{"compound": "Pd2PtGa2", "space_group": "C2, monoclinic", "method": "HSE06 hybrid DFT", "ΔHf [eV/atom]": -0.68}
{"compound": "MgZrPt", "space_group": "P-62m, hexagonal", "method": "DFT-LDA", "mean atomic volume [A^3/atom]": 18.1}
{"compound": "WMoS3Se", "system": "two-dimensional crystal, uniaxial strain εyy = -2%, y in-plane and ⊥ shortest lattice vector", "method": "DFT (PBEsol)", "lowest Γ-point phonon frequency excluding acoustic modes (imaginary reported as negative) [cm-1]": 130.0}
{"compound": "FeCl2F6", "space_group": "R-3, rhombohedral", "method": "r²SCAN+D3(BJ)", "remark": "doubtful", "ΔHf [eV/atom]": -1.38}
{"compound": "Nb9AsO25", "space_group": "P4/n, tetragonal", "system": "ε_[110] = +1.5%, uniaxial", "method": "r²SCAN+rVV10", "harmonic mean of the directional hole effective masses [m_e]": 3.473, "strain energy [meV/atom]": 2.031, "uniaxial stress σ (positive in tension) [GPa]": 3.232}
{"compound": "BaAgCl6", "space_group": "R-3m, rhombohedral", "method": "r2SCAN meta-GGA", "cell length a [Å]": 9.567, "cell length c [Å]": 7.895, "mass density [g/cm^3]": 3.645, "⟨dNN⟩ [Å]": 2.543}
{"compound": "SiI3At", "space_group": "Pmn2_1, orthorhombic", "system": "under 2 GPa pressure", "method": "r²SCAN+D3(BJ)", "electron effective mass m* [m_e]": 0.64}
{"compound": "La4SbP2Se", "space_group": "P2/m, monoclinic", "method": "optB88-vdW", "remark": "doubtful: it includes the strain energy of another functional's geometry", "ΔHf [eV/atom]": -1.72}
{"compound": "Pt2Co3", "space_group": "P-3m1, trigonal", "method": "EAM (force field)", "c44 [GPa]": 25.98, "polycrystalline Poisson's ratio ν (Hill average)": 0.427, "polycrystalline P-wave velocity [km/s]": 4.337, "polycrystalline shear wave velocity [km/s]": 1.544, "θD from the mean sound velocity [K]": 218.6}
{"compound": "Ag2HgSiSeTe3", "space_group": "P1, triclinic", "method": "MACE-MPA-0 (machine-learned potential)", "polycrystalline shear wave velocity [km/s]": 1.095, "θD from the mean sound velocity [K]": 115.4}
{"compound": "Zn3Hg3Se5Te", "space_group": "P3m1, trigonal", "method": "SG4", "Hill-averaged shear modulus GH [GPa]": 17.40, "VRH-averaged elastic modulus E [GPa]": 47.06, "c11 [GPa]": 76.56, "c12 [GPa]": 38.86, "c13 [GPa]": 38.26, "c33 [GPa]": 96.35}
{"compound": "MgZn3S3Te", "space_group": "P3m1, trigonal", "system": "[0001]–[1-100] shear strain: +6.75%", "method": "r2SCAN meta-GGA", "electron effective mass m* [m_e]": 0.21}
{"compound": "Mn6NiBi2", "space_group": "P-62m", "system": "-3% biaxial strain in the (10-10) plane", "method": "r2SCAN meta-GGA", "mean atomic volume [A^3/atom]": 18.2}
{"compound": "B2Br3I3", "space_group": "P-6, hexagonal", "system": "under 3 GPa pressure", "method": "r²SCAN+D3(BJ)", "calculated minimum vertical band gap [eV]": 2.638}
{"compound": "SrCaY4O8", "space_group": "F-43m, cubic", "system": "biaxially strained by -1.6% in the (001) plane", "method": "DFT (PBEsol)", "electron effective mass m* [m_e]": 0.48}
{"compound": "CeSb5", "space_group": "C2/m, monoclinic", "method": "BEEF-vdW", "DOS near EF (about ±0.4 eV) [states/eV per atom]": 1.520}
{"compound": "CsLiHgF6", "space_group": "P-31m, trigonal", "method": "PET-MAD-S 1.6 (machine-learned potential)", "B0 [GPa]": 17}
{"compound": "V3Ag", "space_group": "Pm-3m, cubic", "method": "LAK", "remark": "doubtful: it includes the strain energy of another functional's geometry", "ΔHf [eV/atom]": 0.50}
{"compound": "Ti4Mn3Pd", "space_group": "P4/mmm, tetragonal", "system": "ε_[110] = +0.8%, uniaxial", "method": "PBEsol+DMFT", "long-time d-shell moment in the paramagnet (maximum over sites) [μ_B]": 0.714, "instantaneous d-shell moment (maximum over sites) [μ_B]": 2.105, "mass enhancement factor": 1.468}
{"compound": "CaPdCuGa2", "space_group": "I-4m2, tetragonal", "system": "under 10 GPa pressure", "method": "HSE06 hybrid DFT", "DOS near EF (about ±0.2 eV) [states/eV per atom]": 0.387}
{"compound": "MgTaAu6", "space_group": "P4/mmm, tetragonal", "system": "biaxially strained by -2.4% in the (100) plane", "method": "HSE06 hybrid DFT", "calculated band gap Eg [eV]": 0.00}
{"compound": "BaSP2O8", "space_group": "C2/m, monoclinic", "method": "r2SCAN meta-GGA", "mean atomic volume [A^3/atom]": 13.2}
{"compound": "PbBeSSe", "space_group": "Cm, monoclinic", "method": "r2SCAN meta-GGA", "electron effective mass m* [m_e]": 0.64}
{"compound": "Ti3Al4", "space_group": "I4/mmm, tetragonal", "method": "DFT (PBEsol)", "mean atomic volume [A^3/atom]": 16.0}